Relaxed structures from a DFT study of these cases:
- bulk wurtzite Al0.67Sc0.33N; ordered alloy with zigzag chains of the rarer cation, stress-free
- bulk fcc Pt; stress-free
- a shorted capacitor of wurtzite Al0.67Sc0.33N (0001) between Pt(111) electrodes; 8 cation planes thick, ordered alloy with zigzag chains of the rarer cation, fcc Pt strained to fit the film, abrupt single-domain model

They can include metastable forms, forms that only their symmetry keeps from distorting, and reference structures, such as a clean host or a free molecule. Many lattices were held, and may come from another functional. Learned potentials proposed many of the starting structures, and made any amorphous part.

A periodic stack of film and electrode (32 Al, 49 N, 40 Pt and 16 Sc atoms), relaxed in r2SCAN+rVV10 with its third lattice vector free:
137
Lattice="5.6364 0 0 0 9.8101 0 1.5982 -0.8006 31.5101" pbc="T T T"
N 5.542 0.027 1.933
N 2.95 1.793 1.852
N 0.132 3.146 1.858
N 2.726 4.924 1.945
N 0.14 6.713 1.853
N 2.958 8.057 1.851
Sc 1.971 0.019 2.39
Al 1.923 3.255 2.444
Sc 4.801 4.932 2.369
Al 1.93 6.596 2.442
Al 4.745 8.176 2.448
Al 4.735 1.683 2.452
N 4.659 1.789 4.337
N 1.854 3.151 4.324
N 1.867 6.697 4.32
N 4.678 8.073 4.331
N 2.063 0.015 4.505
N 4.897 4.935 4.489
Sc 5.628 0.029 4.938
Al 5.702 3.252 4.921
Sc 2.822 4.923 4.876
Al 5.718 6.612 4.923
Al 2.87 1.686 4.956
Al 2.889 8.159 4.951
N 2.917 1.784 6.838
N 5.774 3.171 6.796
N 5.809 6.702 6.8
N 2.967 8.047 6.825
N 2.765 4.919 7.004
N 5.499 0.039 7.054
Al 4.712 1.745 7.434
Al 1.912 3.259 7.42
Sc 4.843 4.942 7.386
Al 1.951 6.596 7.417
Al 4.753 8.136 7.435
Sc 1.988 0.01 7.51
N 4.619 2.015 9.285
N 1.84 3.244 9.298
N 1.926 6.663 9.307
N 4.803 7.926 9.293
N 2.905 -0.118 9.459
N 4.944 4.964 9.566
N 1.601 0.392 9.723
Sc 5.238 0.094 9.874
Sc 2.871 4.91 9.874
Al 2.889 1.863 9.954
Al 5.737 3.298 9.957
Al 5.82 6.585 9.968
Al 3.096 7.914 9.961
N 2.98 1.864 11.822
N 5.802 3.153 11.838
N 5.817 6.718 11.849
N 2.982 7.996 11.815
Sc 1.963 0.039 12.12
N 5.463 0.031 12.1
N 2.747 4.931 12.055
Sc 4.842 4.938 12.341
Al 4.729 1.741 12.463
Al 1.927 3.263 12.461
Al 1.936 6.6 12.469
Al 4.739 8.135 12.462
N 4.665 1.837 14.335
N 1.85 3.155 14.338
N 1.855 6.708 14.343
N 4.667 8.03 14.334
N 2.097 0.027 14.374
N 4.913 4.934 14.499
Sc 5.659 0.03 14.702
Sc 2.834 4.93 14.819
Al 2.877 1.678 14.883
Al 5.708 3.266 14.926
Al 5.711 6.6 14.926
Al 2.88 8.186 14.886
N 2.945 1.781 16.78
N 5.774 3.159 16.81
N 5.775 6.705 16.809
N 2.946 8.082 16.783
N 5.537 0.028 16.913
N 2.715 4.932 16.995
Sc 1.968 0.027 17.413
Al 4.736 1.685 17.36
Al 1.926 3.243 17.396
Sc 4.817 4.932 17.416
Al 1.924 6.62 17.4
Al 4.739 8.18 17.358
Pt 5.836 0.064 19.777
Pt 1.625 2.516 19.797
Pt 4.437 2.492 19.78
Pt 3.014 4.968 19.751
Pt 1.617 7.41 19.794
Pt 4.444 7.433 19.784
Pt 3.04 0.06 19.886
Pt 5.854 4.965 19.892
Pt 3.021 1.688 22.116
Pt 5.832 1.67 22.091
Pt 1.624 4.122 22.114
Pt 4.413 4.135 22.088
Pt 3.018 6.569 22.082
Pt 5.839 6.596 22.115
Pt 1.6 9.044 22.099
Pt 4.441 9.024 22.118
Pt 4.442 0.856 24.337
Pt 3.045 3.314 24.333
Pt 5.854 3.322 24.316
Pt 1.626 5.762 24.333
Pt 4.437 5.784 24.347
Pt 3.038 8.222 24.316
Pt 5.865 8.218 24.336
Pt 1.617 0.884 24.353
Pt 5.801 0.03 26.537
Pt 4.503 2.459 26.531
Pt 2.987 4.934 26.535
Pt 1.688 7.363 26.53
Pt 3.063 0.104 26.555
Pt 1.64 2.519 26.603
Pt 5.883 5.008 26.556
Pt 4.459 7.421 26.6
Pt 4.441 4.126 28.573
Pt 1.623 9.032 28.57
Pt 5.943 1.545 28.877
Pt 3.13 1.804 28.89
Pt 3.127 6.448 28.876
Pt 5.951 6.71 28.885
Pt 7.092 4.106 28.962
Pt 4.275 9.011 28.955
N 6.222 1.076 30.89
N 3.405 2.273 30.898
N 3.409 5.979 30.89
N 6.227 7.182 30.891
N 3.768 -0.78 31.051
N 6.585 4.128 31.068
Sc 1.61 -0.775 31.255
Sc 4.426 4.125 31.256
Al 4.481 0.886 31.49
Al 1.661 2.457 31.496
Al 1.666 5.798 31.489
Al 4.483 7.364 31.491
